First-principles data

Task: estimate the r²SCAN ΔSCF result for an O atom (neighbours In at 2.05 Å (which has 5 O), In at 2.06 Å (5 O), In at 2.14 Å (5 O); 2.54 Å from the defect) at an O vacancy holding one H (charge -1; as H on metal; the missing O was bonded to 3 In and 1 Zn; nearest metals In at 1.9 Å, In at 2.2 Å, In at 2.2 Å, In at 2.4 Å and Zn at 2.9 Å) in In-Ga-Zn oxide (amorphous, 4:2:3 metal atomic ratio) (remark: not checked against measurements; a learned potential made the glass; it may ionize in a larger cell; metals trap two of the electrons, and in HSE06 such forms are almost never as stable as charge +1; without the cell's charged background, about 0.2 eV higher per unit of positive charge).
Answer: EB(O 1s) − ⟨EB(O 1s, defect-free film)⟩ -1.69 eV

Q: What does B2GP-PLYP-D3(BJ)//ωB97X-D3(BJ) give for the gas-phase dissociative ionization e⁻ + SF3Br → SF3 + Br⁺ + 2 e⁻ (remark: not checked against measurements)?
A: The thermochemical threshold Eth(0 K) is 13.36 eV.